First-principles data

aqueous-phase reaction of HF, aided by H3O⁺, with the silicon nitride model compound Si(NH2)3-NHSi(OH)3 to break the Si–N bond, reactants plus 3 explicit H2O, preformed etchant complex conc. 1 M, associative mechanism by PBE0-D3(BJ)/SMD//B3LYP-D4 (remark: this method missed its lab check) -> ΔG_IM4 relative to the sum of the isolated reactants (adduct, T = 25 °C) -150.7 kJ/mol, ΔG(TS5) vs. separated reactants (2 H transfers, 25 °C) -83.0 kJ/mol, ΔG of the fifth intermediate (adduct) vs. separated reactants at 25 °C -120.9 kJ/mol, Gibbs energy of the sixth transition state relative to the separated reactants (2 H transfers, 25 °C) -110.3 kJ/mol, Gibbs energy at 25 °C of the sixth reaction intermediate (adduct) minus that of the separated reactants -144.4 kJ/mol, Gibbs free energy of intermediate 7 (adduct) relative to the separated reactants at 25 °C -130.4 kJ/mol
the reaction Ir(cyclo[CH2CHCHCHCHCH])(MeCp)* → Ir(MeCp)* + cyclo[CH2CHCHCHCHCH]* on Ir(111) by rev-vdW-DF2 (remark: this method missed its lab check; the barrier may be far too high, as the path may not begin at the reactant's lowest pose) -> activation energy from the adsorbed reactant 0.68 eV
gaseous Hf(OiPr)2, name: diisopropoxohafnium by ωB97M-V//ωB97X-D3(BJ) -> proportion of Hf 6s character in the vertically ionised molecular orbital 68 %, proportion of Hf 5d character in the vertically ionised molecular orbital 25 %, r_rms (ionized orbital, vertical ionization) 1.9 Å
reaction Ru(C2H5)(Cp)* → Ru(C2H5)* + (Cp)* on Ru(10-15) by harmonic transition-state theory on RPBE//rev-vdW-DF2 -> log10(k_f/s⁻¹) at 200 °C 11.3, log10(k_f/s⁻¹) at 300 °C 11.6, log10(k_f/s⁻¹) at 400 °C 11.9, lg(k_rev/s⁻¹) at 300 °C, site-normalised, unit coverages 7.3